DFT results

| formula | system | method | remark | result |
|---|---|---|---|---|
| Ga-Zn-O in the amorphous phase (Ga:Zn at. ratio 5:1) | H atom (neighbours Ga at 1.62 Å (which has 4 O), Ga at 1.80 Å (3 O); nearest O at 2.52 and 2.63 Å) at an O vacancy holding one H (charge 0; as H on metal; the missing O was bonded to 3 Ga and 1 Zn; nearest metals Ga at 1.6 Å, Ga at 1.9 Å, Ga at 2.0 Å, Zn at 2.6 Å and Ga at 3.5 Å) | r2SCAN meta-GGA | a learned potential made the glass; this form is never the stable one in HSE06 | net s spin on the atom (in its PAW sphere) 0.030 electrons |
| amorphous In-Zn oxide (In:Zn = 1:5) | O atom (neighbours Zn at 1.98 Å (which has 4 O), Zn at 2.02 Å (4 O), Zn at 2.02 Å (4 O), In at 2.13 Å (4 O); 4.78 Å from the defect) at an O vacancy holding one H (charge 0; as H on metal; the missing O was bonded to 1 In and 3 Zn; nearest metals Zn at 1.9 Å, Zn at 2.2 Å, Zn at 2.2 Å, In at 2.7 Å and Zn at 3.1 Å) | r2SCAN meta-GGA | a learned potential made the glass; it may ionize in a larger cell; this form is never the stable one in HSE06 | net s spin on the atom (in its PAW sphere) 0.004 electrons; net p spin on the atom (in its PAW sphere) 0.046 electrons |
| amorphous In-Ga-Zn oxide (In:Ga:Zn = 2:3:1) | In atom (neighbours O at 2.05, 2.09, 2.13, 2.15 and 2.16 Å; nearest metal Zn at 3.03 Å; 2.49 Å from the defect) at an O vacancy holding one H (charge 0; as H on metal; the missing O was bonded to 1 In and 2 Ga; nearest metals Ga at 1.8 Å, Ga at 2.0 Å, In at 2.5 Å, In at 2.6 Å and Ga at 3.5 Å) | HSE06 on r2SCAN geometries | a learned potential made the glass; it may ionize in a larger cell; this form is never the stable one in HSE06 | net s spin on the atom (in its PAW sphere) 0.005 electrons; net p spin on the atom (in its PAW sphere) 0.001 electrons; net d spin on the atom (in its PAW sphere) 0.000 electrons |
| In-Ga-O in the amorphous phase (In:Ga at. ratio 1:2) | In atom (neighbours O at 2.04, 2.05, 2.08 and 2.13 Å; nearest metal Ga at 3.12 Å; 5.6 Å from the defect) at an O vacancy (charge +1; the missing O was bonded to 1 In and 2 Ga; nearest metals Ga at 2.0 Å, In at 2.0 Å, Ga at 2.5 Å, Ga at 3.0 Å and Ga at 3.4 Å) | HSE06 on r2SCAN geometries | a learned potential made the glass; this form is never the stable one in HSE06 | net s spin on the atom (in its PAW sphere) 0.003 electrons; net p spin on the atom (in its PAW sphere) 0.001 electrons; net d spin on the atom (in its PAW sphere) 0.001 electrons |
| amorphous Ga-Zn oxide (Ga:Zn = 1:5) | H atom (neighbours Zn at 1.68 Å (which has 3 O), Zn at 1.68 Å (3 O); nearest O at 2.83 and 2.91 Å) at an O vacancy holding one H (charge 0; as H on metal; the missing O was bonded to 4 Zn; nearest metals Zn at 2.0 Å, Zn at 2.0 Å, Zn at 2.1 Å, Zn at 2.3 Å and Zn at 3.5 Å) | HSE06 on r2SCAN geometries | a learned potential made the glass; it may ionize in a larger cell; this form is never the stable one in HSE06 | net s spin on the atom (in its PAW sphere) 0.015 electrons |
| low-density amorphous InGaZnO4 (4.75 g/cm³) | Ga atom (neighbours O at 1.85, 1.88, 1.90 and 1.92 Å; H at 1.91 Å; nearest metal Ga at 3.02 Å; 1.91 Å from the defect) at an O vacancy with one H 4.1 Å away (charge 0; as H on metal; the missing O was bonded to 1 In and 2 Ga; the metals nearest to the vacant site are In at 1.7 Å, Ga at 2.3 Å, Zn at 2.3 Å, Zn at 3.8 Å and Ga at 3.8 Å) | LAK on r2SCAN geometries | a learned potential made the glass; this form is never the stable one in HSE06 | net s spin on the atom (in its PAW sphere) 0.003 electrons; net p spin on the atom (in its PAW sphere) 0.004 electrons; net d spin on the atom (in its PAW sphere) 0.002 electrons |
| non-crystalline Ga2O3 | H atom (neighbours Ga at 1.56 Å (which has 3 O); nearest O at 2.41 and 2.62 Å) at an O vacancy holding one H (charge 0; as H on metal; the missing O was bonded to 3 Ga; nearest metals Ga at 1.8 Å, Ga at 2.3 Å, Ga at 2.8 Å, Ga at 3.1 Å and Ga at 3.6 Å) | HSE06 on r2SCAN geometries | a learned potential made the glass; this form is never the stable one in HSE06 | net s spin on the atom (in its PAW sphere) 0.001 electrons |
| amorphous 1:4:1 indium-gallium-zinc oxide | Ga atom (neighbours O at 1.86, 1.88, 1.90, 2.05 and 2.10 Å; nearest metal Zn at 3.08 Å; 4.56 Å from the defect) at an O vacancy with one H 3.7 Å away (charge 0; as H on metal; the missing O was bonded to 3 Ga; the metals nearest to the vacant site are Ga at 1.5 Å, Zn at 2.1 Å, Ga at 2.6 Å, Ga at 3.1 Å and In at 4.0 Å) | LAK on r2SCAN geometries | a learned potential made the glass; this form is never the stable one in HSE06 | net s spin on the atom (in its PAW sphere) 0.001 electrons; net p spin on the atom (in its PAW sphere) 0.001 electrons; net d spin on the atom (in its PAW sphere) 0.001 electrons |
| amorphous 1:3:2 indium-gallium-zinc oxide | Zn atom (neighbours O at 1.90, 1.95 and 2.09 Å; nearest metal Zn at 2.82 Å; 1.38 Å from the defect) at an O vacancy with one H 3.6 Å away (charge 0; as H on metal; the missing O was bonded to 1 Ga and 3 Zn; the metals nearest to the vacant site are Zn at 1.4 Å, Ga at 1.8 Å, Ga at 3.2 Å, Zn at 3.4 Å and Ga at 3.6 Å) | LAK on r2SCAN geometries | a learned potential made the glass; this form is never the stable one in HSE06 | net s spin on the atom (in its PAW sphere) 0.031 electrons; net p spin on the atom (in its PAW sphere) 0.035 electrons; net d spin on the atom (in its PAW sphere) 0.011 electrons |
| amorphous 2:1:2 indium-gallium-zinc oxide | O atom (neighbours Ga at 1.79 Å (which has 3 O), Zn at 1.91 Å (4 O), In at 2.15 Å (5 O); 2.91 Å from the defect) at an O vacancy with one H 3.8 Å away (charge 0; as H on metal; the missing O was bonded to 2 In and 1 Zn; the metals nearest to the vacant site are Zn at 1.6 Å, Ga at 1.8 Å, Zn at 2.2 Å, Zn at 3.1 Å and In at 3.1 Å) | r2SCAN meta-GGA | a learned potential made the glass; this form is never the stable one in HSE06 | net s spin on the atom (in its PAW sphere) 0.005 electrons; net p spin on the atom (in its PAW sphere) 0.063 electrons |
| amorphous 1:1:4 indium-gallium-zinc oxide | O atom (neighbours Zn at 1.91 Å (which has 4 O), Zn at 1.96 Å (4 O), In at 2.03 Å (2 O); 3.4 Å from the defect) at an O vacancy holding one H (charge 0; as H on metal; the missing O was bonded to 1 In and 2 Zn; nearest metals Zn at 1.8 Å, Zn at 1.9 Å, In at 2.5 Å, Zn at 2.8 Å and In at 3.0 Å) | LAK on r2SCAN geometries | a learned potential made the glass; this form is never the stable one in HSE06 | net s spin on the atom (in its PAW sphere) 0.005 electrons; net p spin on the atom (in its PAW sphere) 0.101 electrons |
| In-Ga-O in the amorphous phase (In:Ga at. ratio 1:5) | Ga atom (neighbours O at 1.85, 1.87, 1.88 and 1.88 Å; nearest metal Ga at 2.98 Å; 5.17 Å from the defect) at an O vacancy with one H 2.8 Å away (charge 0; as H on metal; the missing O was bonded to 1 In and 2 Ga; the metals nearest to the vacant site are Ga at 2.1 Å, In at 2.2 Å, Ga at 2.6 Å, In at 2.8 Å and Ga at 3.2 Å) | HSE06 on r2SCAN geometries | a learned potential made the glass; this form is never the stable one in HSE06 | net s spin on the atom (in its PAW sphere) 0.003 electrons; net p spin on the atom (in its PAW sphere) 0.002 electrons; net d spin on the atom (in its PAW sphere) 0.001 electrons |
| Ga-Zn-O in the amorphous phase (Ga:Zn at. ratio 1:1) | H atom (neighbours Ga at 1.69 Å (which has 3 O), Zn at 1.83 Å (4 O); nearest O at 2.60 and 2.81 Å) at an O vacancy holding one H (charge 0; as H on metal; the missing O was bonded to 1 Ga and 2 Zn; nearest metals Ga at 1.7 Å, Zn at 2.0 Å, Zn at 2.1 Å, Ga at 2.9 Å and Zn at 3.3 Å) | r2SCAN meta-GGA | a learned potential made the glass; it may ionize in a larger cell; this form is never the stable one in HSE06 | net s spin on the atom (in its PAW sphere) 0.029 electrons |
| In-Ga-O in the amorphous phase (In:Ga at. ratio 1:1) | In atom (neighbours O at 2.01, 2.08, 2.24 and 2.30 Å; nearest metal Ga at 2.82 Å; 2.66 Å from the defect) with the most spin in its sphere at an O vacancy holding one H (charge 0; as H on metal; the missing O was bonded to 1 In and 2 Ga; nearest metals Ga at 2.0 Å, Ga at 2.3 Å, In at 2.4 Å, In at 2.7 Å and In at 3.5 Å) | r2SCAN meta-GGA | a learned potential made the glass; this form is never the stable one in HSE06 | net s spin on the atom (in its PAW sphere) 0.091 electrons; net p spin on the atom (in its PAW sphere) 0.075 electrons; net d spin on the atom (in its PAW sphere) 0.012 electrons |
| amorphous 1:1:2 indium-gallium-zinc oxide | In atom (neighbours O at 2.02, 2.03, 2.09 and 2.13 Å; nearest metal Zn at 3.19 Å; 5.48 Å from the defect) at an O vacancy with one H 3.4 Å away (charge 0; as H on metal; the missing O was bonded to 1 Ga and 3 Zn; the metals nearest to the vacant site are Zn at 1.8 Å, Ga at 1.8 Å, Zn at 2.9 Å, Zn at 3.4 Å and Zn at 3.4 Å) | LAK on r2SCAN geometries | a learned potential made the glass; this form is never the stable one in HSE06 | net s spin on the atom (in its PAW sphere) 0.001 electrons; net p spin on the atom (in its PAW sphere) 0.001 electrons; net d spin on the atom (in its PAW sphere) 0.000 electrons |
| amorphous Ga-Zn oxide (Ga:Zn = 1:2) | Zn atom (neighbours O at 1.96, 2.06, 2.09 and 2.23 Å; nearest metal Zn at 2.72 Å; 5.21 Å from the defect) at an O vacancy holding one H (charge 0; as H on metal; the missing O was bonded to 2 Ga and 1 Zn; nearest metals Zn at 1.6 Å, Ga at 2.0 Å, Ga at 2.6 Å, Ga at 3.2 Å and Zn at 3.2 Å) | HSE06 on r2SCAN geometries | a learned potential made the glass; it may ionize in a larger cell; this form is never the stable one in HSE06 | net s spin on the atom (in its PAW sphere) 0.036 electrons; net p spin on the atom (in its PAW sphere) 0.041 electrons; net d spin on the atom (in its PAW sphere) 0.018 electrons |
| amorphous 3:2:1 indium-gallium-zinc oxide | In atom (neighbours O at 2.07, 2.11, 2.21, 2.21 and 2.29 Å; nearest metal Zn at 3.32 Å; 5.21 Å from the defect) at an O vacancy holding one H (charge 0; as H on metal; the missing O was bonded to 2 In, 1 Ga and 1 Zn; nearest metals Zn at 1.9 Å, Ga at 2.0 Å, In at 2.5 Å, In at 3.0 Å and In at 3.6 Å) | HSE06 on r2SCAN geometries | a learned potential made the glass; it may ionize in a larger cell; this form is never the stable one in HSE06 | net s spin on the atom (in its PAW sphere) 0.018 electrons; net p spin on the atom (in its PAW sphere) 0.006 electrons; net d spin on the atom (in its PAW sphere) 0.001 electrons |
| amorphous In-Zn oxide (In:Zn = 2:1) | In atom (neighbours O at 2.10, 2.11, 2.21, 2.25 and 2.35 Å; nearest metal Zn at 3.09 Å; 2.03 Å from the defect) at an O vacancy with one H 3.6 Å away (charge 0; as H on metal; the missing O was bonded to 3 In; the metals nearest to the vacant site are In at 2.0 Å, In at 2.0 Å, In at 2.7 Å, In at 3.4 Å and In at 3.5 Å) | r2SCAN meta-GGA | a learned potential made the glass; it may ionize in a larger cell; this form is never the stable one in HSE06 | net s spin on the atom (in its PAW sphere) 0.024 electrons; net p spin on the atom (in its PAW sphere) 0.020 electrons; net d spin on the atom (in its PAW sphere) 0.007 electrons |
| amorphous 5:1:6 indium-gallium-zinc oxide | O atom (neighbours Zn at 1.94 Å (which has 4 O), Zn at 1.96 Å (4 O), In at 2.10 Å (6 O); 3.28 Å from the defect) at an O vacancy holding one H (charge 0; as H on metal; the missing O was bonded to 2 In and 2 Zn; nearest metals In at 1.7 Å, In at 2.1 Å, Zn at 2.5 Å, Zn at 2.7 Å and Zn at 2.9 Å) | LAK on r2SCAN geometries | a learned potential made the glass; it may ionize in a larger cell; this form is never the stable one in HSE06 | net s spin on the atom (in its PAW sphere) 0.004 electrons; net p spin on the atom (in its PAW sphere) 0.042 electrons |
| In-Zn-O in the amorphous phase (In:Zn at. ratio 1:3) | O atom (neighbours Zn at 1.98 Å (which has 4 O), Zn at 2.05 Å (4 O), In at 2.09 Å (4 O), In at 2.25 Å (6 O); 1.72 Å from the defect) at an O vacancy holding one H (charge 0; as H on metal; the missing O was bonded to 2 In and 2 Zn; nearest metals In at 2.0 Å, Zn at 2.1 Å, Zn at 2.3 Å, In at 2.6 Å and Zn at 2.7 Å) | LAK on r2SCAN geometries | a learned potential made the glass; it may ionize in a larger cell; this form is never the stable one in HSE06 | net s spin on the atom (in its PAW sphere) 0.007 electrons; net p spin on the atom (in its PAW sphere) 0.056 electrons |
| Ga-Zn-O in the amorphous phase (Ga:Zn at. ratio 2:1) | Ga atom (neighbours O at 1.90, 1.91 and 1.97 Å; nearest metal Zn at 2.87 Å; 4.04 Å from the defect) with the most spin in its sphere at an O vacancy holding one H (charge 0; as H on metal; the missing O was bonded to 2 Ga and 1 Zn; nearest metals Ga at 1.8 Å, Ga at 1.8 Å, Zn at 2.2 Å, Ga at 3.0 Å and Zn at 3.1 Å) | r2SCAN meta-GGA | a learned potential made the glass; this form is never the stable one in HSE06 | net s spin on the atom (in its PAW sphere) 0.206 electrons; net p spin on the atom (in its PAW sphere) 0.128 electrons; net d spin on the atom (in its PAW sphere) -0.004 electrons |
| amorphous 2:1:3 indium-gallium-zinc oxide | O atom (neighbours Zn at 1.99 Å (which has 4 O), Zn at 2.01 Å (4 O), In at 2.13 Å (6 O), In at 2.24 Å (5 O); 3.48 Å from the defect) at an O vacancy with one H 2.1 Å away (charge 0; as H on metal; the missing O was bonded to 2 In, 1 Ga and 1 Zn; the metals nearest to the vacant site are In at 1.7 Å, In at 1.8 Å, Ga at 2.5 Å, Zn at 2.6 Å and Zn at 3.2 Å) | HSE06 on r2SCAN geometries | a learned potential made the glass; this form is never the stable one in HSE06 | net s spin on the atom (in its PAW sphere) 0.003 electrons; net p spin on the atom (in its PAW sphere) 0.046 electrons |
| In-Ga-O in the amorphous phase (In:Ga at. ratio 3:1) | In atom (neighbours O at 2.03, 2.09, 2.13 and 2.24 Å; nearest metal In at 2.90 Å; 2.02 Å from the defect) at an O vacancy with one H 3.4 Å away (charge 0; as H on metal; the missing O was bonded to 2 In and 1 Ga; the metals nearest to the vacant site are In at 2.0 Å, In at 2.1 Å, In at 3.4 Å, In at 3.5 Å and In at 3.7 Å) | HSE06 on r2SCAN geometries | a learned potential made the glass; this form is never the stable one in HSE06 | net s spin on the atom (in its PAW sphere) 0.054 electrons; net p spin on the atom (in its PAW sphere) 0.052 electrons; net d spin on the atom (in its PAW sphere) 0.015 electrons |
| In-Ga-O in the amorphous phase (In:Ga at. ratio 2:1) | In atom (neighbours O at 2.12, 2.13, 2.20, 2.29, 2.31 and 2.46 Å; nearest metal Ga at 3.15 Å; 2.14 Å from the defect) at an O vacancy (charge +1; the missing O was bonded to 2 In and 1 Ga; nearest metals Ga at 1.8 Å, In at 2.1 Å, In at 2.3 Å, In at 3.2 Å and Ga at 3.3 Å) | HSE06 on r2SCAN geometries | a learned potential made the glass; the structure isn't a minimum in HSE06; it may ionize in a larger cell; this form is never the stable one in HSE06 | net s spin on the atom (in its PAW sphere) 0.027 electrons; net p spin on the atom (in its PAW sphere) 0.017 electrons; net d spin on the atom (in its PAW sphere) 0.004 electrons |
| In-Zn-O in the amorphous phase (In:Zn at. ratio 1:1) | O atom (neighbours Zn at 2.04 Å (which has 4 O), In at 2.07 Å (4 O), In at 2.19 Å (5 O); 2.4 Å from the defect) at an O vacancy holding one H (charge 0; as H on metal; the missing O was bonded to 3 In; nearest metals In at 2.0 Å, In at 2.3 Å, Zn at 2.8 Å, In at 2.8 Å and Zn at 3.2 Å) | LAK on r2SCAN geometries | a learned potential made the glass; it may ionize in a larger cell; this form is never the stable one in HSE06 | net s spin on the atom (in its PAW sphere) 0.008 electrons; net p spin on the atom (in its PAW sphere) 0.107 electrons |
| amorphous 2:1:1 indium-gallium-zinc oxide | O atom (neighbours Zn at 1.97 Å (which has 4 O), In at 2.09 Å (5 O), In at 2.16 Å (4 O), In at 2.39 Å (6 O); 3.8 Å from the defect) at an O vacancy (charge +1; the missing O was bonded to 2 In, 1 Ga and 1 Zn; nearest metals Ga at 2.2 Å, Zn at 2.2 Å, In at 2.4 Å, In at 2.7 Å and In at 3.2 Å) | HSE06 on r2SCAN geometries | a learned potential made the glass; this form is never the stable one in HSE06 | net s spin on the atom (in its PAW sphere) 0.013 electrons; net p spin on the atom (in its PAW sphere) 0.111 electrons |
| amorphous 4:1:1 indium-gallium-zinc oxide | In atom (neighbours O at 2.11, 2.12, 2.14, 2.19, 2.24 and 2.38 Å; nearest metal In at 3.13 Å; 4.39 Å from the defect) at an O vacancy with one H 2.0 Å away (charge 0; as H on metal; the missing O was bonded to 3 In and 1 Zn; the metals nearest to the vacant site are In at 1.9 Å, Ga at 1.9 Å, In at 2.5 Å, In at 3.0 Å and Zn at 3.0 Å) | HSE06 on r2SCAN geometries | a learned potential made the glass; the structure isn't a minimum in HSE06; it may ionize in a larger cell; this form is never the stable one in HSE06 | net s spin on the atom (in its PAW sphere) 0.001 electrons; net p spin on the atom (in its PAW sphere) 0.000 electrons; net d spin on the atom (in its PAW sphere) 0.000 electrons |
| amorphous 3:1:1 indium-gallium-zinc oxide | In atom (neighbours O at 2.11, 2.12, 2.15 and 2.16 Å; nearest metal Zn at 3.27 Å; 2.12 Å from the defect) with the most spin in its sphere at an O vacancy holding one H (charge 0; as H on metal; the missing O was bonded to 3 In; nearest metals In at 2.0 Å, In at 2.1 Å, In at 2.1 Å, Ga at 3.5 Å and In at 3.8 Å) | r2SCAN meta-GGA | a learned potential made the glass; it may ionize in a larger cell; this form is never the stable one in HSE06 | net s spin on the atom (in its PAW sphere) 0.141 electrons; net p spin on the atom (in its PAW sphere) 0.068 electrons; net d spin on the atom (in its PAW sphere) 0.007 electrons |